ScMg4Sr (F-43m, cubic), ε_[110] = +1.6%, uniaxial by r²SCAN (remark: without LO-TO splitting) -> top zone-centre optical mode 318 cm^-1
normal spinel magnesium aluminate, ε_[111] = -4.5%, uniaxial by PBEsol -> elastic strain energy 21.59 meV atom⁻¹, longitudinal stress in uniaxial tension (+) or compression (−) -15.77 GPa